transition-state theory on rev-vdW-DF2//r2SCAN+rVV10 (no better than guessing on published processes) predicts that the initial uptake of (1-ethyl-1,4-cyclohexadiene)(ethylbenzene)ruthenium with no inhibitor on bare C54-TiSi2(001) versus amorphous SiO2 with 4.1 OH per nm² (precursor at 10 Pa) (remark: this method missed its lab check on sticking probabilities; first steps on ideal surfaces, not a film's selectivity; one patch of a glass that a learned potential made; the limits are for a further step that takes 1 s or no time; the reference surface relaxed to a lower form; the slab has a lower form; this approach missed its lab check on selectivity; uptake on SiO2 is rough; uptake on TiSi2(001) may be too high) has a lower limit of log10 of the uptake rate on TiSi2(001) over that on SiO2 at 150 °C of 0.5, an upper bound of the log10 uptake-rate ratio of TiSi2(001) to SiO2 at 150 °C of 6.6 and an upper bound of the log10 uptake-rate ratio of TiSi2(001) to SiO2 at 350 °C of 9.3.